Calculated properties

## monoclinic ZnWSe$_{4}$ (P2/c, no. 13)
PBEsol results
Hill-averaged shear modulus G$_{H}$: 15.45 GPa
Young's modulus (Voigt–Reuss–Hill average): 42.64 GPa
ν$_{H}$: 0.380
longitudinal wave velocity of the polycrystalline aggregate: 3.343 km s⁻¹
polycrystalline transverse sound velocity: 1.470 km s⁻¹
Debye temperature (elastic): 176.7 K

## tetragonal La$_{2}$Bi$_{4}$O$_{8}$BrCl (I4/mmm, no. 139)
PBEsol results
Hill-averaged shear modulus G$_{H}$: 34.34 GPa
Young's modulus (Voigt–Reuss–Hill average): 88.37 GPa
elastic modulus C$_{11}$: 187.0 GPa
elastic modulus C$_{12}$: 49.06 GPa
elastic modulus C$_{13}$: 31.24 GPa

## monoclinic Ti$_{4}$Al$_{2}$Sn$_{5}$Ge (Cm, no. 8)
PET-OMat-S (machine-learned potential) results
Hill-averaged shear modulus G$_{H}$: 48.59 GPa
Young's modulus (Voigt–Reuss–Hill average): 123.0 GPa
ν$_{H}$: 0.266
longitudinal wave velocity of the polycrystalline aggregate: 4.851 km s⁻¹
polycrystalline transverse sound velocity: 2.741 km s⁻¹
Debye temperature (elastic): 337.2 K

## SrMgS2 (Pmmn)
MACE-MPA-0 (machine-learned potential) results
Hill-averaged shear modulus G$_{H}$: 27.38 GPa
Young's modulus (Voigt–Reuss–Hill average): 69.93 GPa
ν$_{H}$: 0.277
longitudinal wave velocity of the polycrystalline aggregate: 5.353 km s⁻¹
polycrystalline transverse sound velocity: 2.972 km s⁻¹
Debye temperature (elastic): 343.7 K

## monoclinic Fe$_{2}$Pt$_{3}$Co$_{2}$ (C2/m, no. 12)
MACE-MPA-0 (machine-learned potential) results
Hill-averaged shear modulus G$_{H}$: 81.03 GPa
Young's modulus (Voigt–Reuss–Hill average): 215.9 GPa
ν$_{H}$: 0.332
longitudinal wave velocity of the polycrystalline aggregate: 4.748 km s⁻¹
polycrystalline transverse sound velocity: 2.381 km s⁻¹
Debye temperature (elastic): 333.7 K

## tetragonal CrZr$_{2}$NbN$_{4}$ (I$\bar{4}$m2, no. 119)
PET-OMat-S (machine-learned potential) results
Hill-averaged shear modulus G$_{H}$: 104.3 GPa
Young's modulus (Voigt–Reuss–Hill average): 276.4 GPa
elastic modulus C$_{11}$: 490.0 GPa
elastic modulus C$_{12}$: 147.5 GPa
elastic modulus C$_{13}$: 145.7 GPa
elastic modulus C$_{33}$: 516.8 GPa

## rhombohedral SrPdBr$_{6}$ (R$\bar{3}$, no. 148)
r²SCAN results
Hill-averaged shear modulus G$_{H}$: 8.83 GPa
Young's modulus (Voigt–Reuss–Hill average): 23.61 GPa
elastic modulus C$_{11}$: 35.92 GPa
elastic modulus C$_{12}$: 15.42 GPa
elastic modulus C$_{13}$: 18.67 GPa

## Hf4Si2CN (P-3m1)
MACE-MPA-0 (machine-learned potential) results
Hill-averaged shear modulus G$_{H}$: 85.99 GPa
Young's modulus (Voigt–Reuss–Hill average): 218.2 GPa
elastic modulus C$_{11}$: 246.5 GPa
elastic modulus C$_{12}$: 104.2 GPa
elastic modulus C$_{13}$: 115.1 GPa
elastic modulus C$_{33}$: 254.0 GPa

## orthorhombic La$_{2}$Sc$_{6}$SbAs$_{7}$ (Imm2, no. 44)
SevenNet-l3i5 (machine-learned potential) results
Hill-averaged shear modulus G$_{H}$: 33.91 GPa
Young's modulus (Voigt–Reuss–Hill average): 87.85 GPa
ν$_{H}$: 0.295
longitudinal wave velocity of the polycrystalline aggregate: 4.700 km s⁻¹
polycrystalline transverse sound velocity: 2.533 km s⁻¹
Debye temperature (elastic): 294.2 K

## Y4CoPtPd (P2/m)
SevenNet-l3i5 (machine-learned potential) results
Hill-averaged shear modulus G$_{H}$: 17.45 GPa
Young's modulus (Voigt–Reuss–Hill average): 48.40 GPa
ν$_{H}$: 0.387
longitudinal wave velocity of the polycrystalline aggregate: 3.616 km s⁻¹
polycrystalline transverse sound velocity: 1.554 km s⁻¹
Debye temperature (elastic): 182.5 K

## cubic Na$_{9}$NTe$_{3}$ (Pm$\bar{3}$m, no. 221)
PBEsol+D3(BJ) results
Hill-averaged shear modulus G$_{H}$: 16.26 GPa
Young's modulus (Voigt–Reuss–Hill average): 40.62 GPa
elastic modulus C$_{11}$: 44.31 GPa
elastic modulus C$_{12}$: 18.29 GPa
elastic modulus C$_{44}$: 18.88 GPa

## cubic Rb$_{2}$NaNF$_{6}$ (Fm$\bar{3}$m, no. 225)
SevenNet-0 (machine-learned potential) results
Hill-averaged shear modulus G$_{H}$: 23.26 GPa
Young's modulus (Voigt–Reuss–Hill average): 59.30 GPa
elastic modulus C$_{11}$: 76.86 GPa
elastic modulus C$_{12}$: 27.46 GPa
elastic modulus C$_{44}$: 22.34 GPa
ν$_{H}$: 0.275

## trigonal CsRbCd$_{2}$SbP (P$\bar{3}$m1, no. 164)
PBEsol results
Hill-averaged shear modulus G$_{H}$: 15.42 GPa
Young's modulus (Voigt–Reuss–Hill average): 38.63 GPa
elastic modulus C$_{11}$: 69.06 GPa
elastic modulus C$_{12}$: 30.99 GPa
elastic modulus C$_{13}$: 8.59 GPa
elastic modulus C$_{33}$: 29.92 GPa

## tetragonal Fe$_{6}$NiGe (P4/mmm, no. 123)
PET-OMat-S (machine-learned potential) results
remark: doubtful: it relaxed to a cell whose proportions differ from the given one's by over 8%
Hill-averaged shear modulus G$_{H}$: 46.37 GPa
Young's modulus (Voigt–Reuss–Hill average): 126.0 GPa
elastic modulus C$_{11}$: 196.9 GPa
elastic modulus C$_{12}$: 122.5 GPa
elastic modulus C$_{13}$: 141.3 GPa
elastic modulus C$_{33}$: 148.6 GPa

## tetragonal AgTl$_{5}$ (P4/mmm, no. 123), at the lattice parameters of AgIn$_{5}$
PET-OMAD-S (machine-learned potential) results
Hill-averaged shear modulus G$_{H}$: 12.01 GPa
Young's modulus (Voigt–Reuss–Hill average): 34.06 GPa
elastic modulus C$_{11}$: 91.29 GPa
elastic modulus C$_{12}$: 54.51 GPa
elastic modulus C$_{13}$: 64.55 GPa
elastic modulus C$_{33}$: 75.88 GPa

## tetragonal La$_{5}$Ag$_{4}$Sn (P4/mmm, no. 123)
PET-OMAD-S (machine-learned potential) results
remark: doubtful: it relaxed to a cell whose proportions differ from the given one's by over 8%
Hill-averaged shear modulus G$_{H}$: 10.38 GPa
Young's modulus (Voigt–Reuss–Hill average): 29.26 GPa
elastic modulus C$_{11}$: 54.43 GPa
elastic modulus C$_{12}$: 49.86 GPa
elastic modulus C$_{13}$: 51.57 GPa
elastic modulus C$_{33}$: 80.92 GPa

## triclinic Ga$_{6}$PAs$_{2}$Sb$_{3}$ (P1, no. 1)
PET-MAD-S 1.6 (machine-learned potential) results
Hill-averaged shear modulus G$_{H}$: 35.63 GPa
Young's modulus (Voigt–Reuss–Hill average): 88.56 GPa
ν$_{H}$: 0.243
Vickers hardness (empirical model): 5.380 GPa
longitudinal wave velocity of the polycrystalline aggregate: 4.460 km s⁻¹
polycrystalline transverse sound velocity: 2.600 km s⁻¹

## monoclinic Fe$_{5}$CoNi (Cm, no. 8)
MEAM (force field) results
Hill-averaged shear modulus G$_{H}$: 69.47 GPa
Young's modulus (Voigt–Reuss–Hill average): 185.3 GPa
ν$_{H}$: 0.334
longitudinal wave velocity of the polycrystalline aggregate: 5.866 km s⁻¹
polycrystalline transverse sound velocity: 2.930 km s⁻¹
Debye temperature (elastic): 431.9 K

## tetragonal WMn$_{2}$Zn (P4/mmm, no. 123)
PET-OMat-S (machine-learned potential) results
Hill-averaged shear modulus G$_{H}$: 78.37 GPa
Young's modulus (Voigt–Reuss–Hill average): 191.4 GPa
elastic modulus C$_{11}$: 170.9 GPa
elastic modulus C$_{12}$: 78.37 GPa
elastic modulus C$_{13}$: 77.94 GPa
elastic modulus C$_{33}$: 226.2 GPa

## InGa3BBi5 (R3m)
PET-MAD-S 1.6 (machine-learned potential) results
Hill-averaged shear modulus G$_{H}$: 24.65 GPa
Young's modulus (Voigt–Reuss–Hill average): 62.19 GPa
elastic modulus C$_{11}$: 76.57 GPa
elastic modulus C$_{12}$: 25.49 GPa
elastic modulus C$_{13}$: 24.68 GPa
elastic modulus C$_{33}$: 89.33 GPa

## trigonal CsZnIrCl$_{6}$ (P312, no. 149)
SevenNet-l3i5+D3(BJ) (machine-learned potential) results
Hill-averaged shear modulus G$_{H}$: 7.66 GPa
Young's modulus (Voigt–Reuss–Hill average): 20.79 GPa
elastic modulus C$_{11}$: 43.56 GPa
elastic modulus C$_{12}$: 20.90 GPa
elastic modulus C$_{13}$: 16.33 GPa
elastic modulus C$_{33}$: 30.33 GPa

## monoclinic RhCu$_{11}$ (C2/m, no. 12)
GFN1-xTB (tight binding) results
Hill-averaged shear modulus G$_{H}$: 21.86 GPa
Young's modulus (Voigt–Reuss–Hill average): 60.09 GPa
ν$_{H}$: 0.375
longitudinal wave velocity of the polycrystalline aggregate: 3.687 km s⁻¹
polycrystalline transverse sound velocity: 1.651 km s⁻¹
Debye temperature (elastic): 231.0 K

## La2Pt2In (P4/mbm)
r²SCAN results
Hill-averaged shear modulus G$_{H}$: 30.97 GPa
Young's modulus (Voigt–Reuss–Hill average): 83.19 GPa
elastic modulus C$_{11}$: 114.4 GPa
elastic modulus C$_{12}$: 74.54 GPa
elastic modulus C$_{13}$: 72.20 GPa
elastic modulus C$_{33}$: 128.0 GPa

## hexagonal TaCoAl (P$\bar{6}$2m, no. 189)
SevenNet-l3i5 (machine-learned potential) results
Hill-averaged shear modulus G$_{H}$: 35.80 GPa
Young's modulus (Voigt–Reuss–Hill average): 101.8 GPa
elastic modulus C$_{11}$: 258.0 GPa
elastic modulus C$_{12}$: 173.9 GPa
elastic modulus C$_{13}$: 221.1 GPa
elastic modulus C$_{33}$: 245.1 GPa